{"compound": "hexagonal ErFe6Ge6", "space_group": "P6/mmm, hexagonal", "system": "(0001) slab", "method": "r²SCAN", "work function [eV]": 5.15}
{"compound": "rhombohedral TiVO3", "space_group": "R3c, rhombohedral", "method": "r²SCAN", "largest atomic moment [μB]": 1.76, "magnetisation [T]": 0.00, "lead of parallel spins over the best other order [meV per magnetic atom]": -116}
{"compound": "Ga2SeS", "space_group": "P-6m2", "method": "r2SCAN+rVV10", "volume [Å³ per atom]": 23.0}
{"compound": "rhombohedral KLaTe2", "space_group": "R-3m, rhombohedral", "method": "HSE", "calculated least direct gap [eV]": 2.85}
{"compound": "La4Ge2I3", "space_group": "P-3m1", "method": "r2SCAN+rVV10", "shear modulus [GPa]": 16, "Young's modulus [GPa]": 41}
{"compound": "RbHoTe4", "space_group": "P4/nbm", "method": "r2SCAN+U", "remark": "4f moments left out", "net moment [μB per atom]": 0.00}
{"compound": "tetragonal KNaLaNbO5", "space_group": "P4/nmm, tetragonal", "method": "HSE", "calculated band gap [eV]": 5.07}
{"compound": "orthorhombic AsPO5", "space_group": "P2_12_12_1, orthorhombic", "system": "(001) slab", "method": "r2SCAN+rVV10", "surface energy [J/m²]": 1.00}
{"compound": "monoclinic Ho2Ir2Si", "space_group": "C2/c, monoclinic", "method": "anisotropic Eliashberg theory in r2SCAN", "superconducting temperature by anisotropic Eliashberg theory in r2SCAN [K]": 3.9}
{"compound": "FeSbO4", "space_group": "Cmmm", "method": "Boltzmann equation in r2SCAN+U", "remark": "without scattering by spins", "ratio of the best direction's lattice thermal conductivity to the worst's at 300 K by the Boltzmann equation in r2SCAN+U": 2.27, "lattice thermal conductivity in its worst direction at 300 K by the Boltzmann equation in r2SCAN+U [W/(m K)]": 18.63, "mean lattice thermal conductivity at 300 K by the Boltzmann equation in r2SCAN+U [W/(m K)]": 29.42, "mean lattice thermal conductivity in r2SCAN+U at 300 K in grains of 20 nm [W/(m K)]": 9.52}
{"compound": "monoclinic InTe5", "space_group": "Cm, monoclinic", "method": "r2SCAN+rVV10", "energy of formation [eV per atom]": -0.08}
{"compound": "monoclinic Al5Sb3Te3", "space_group": "Cm, monoclinic", "method": "TASK", "calculated excess of the least direct gap over the band gap in TASK [eV]": 0.05}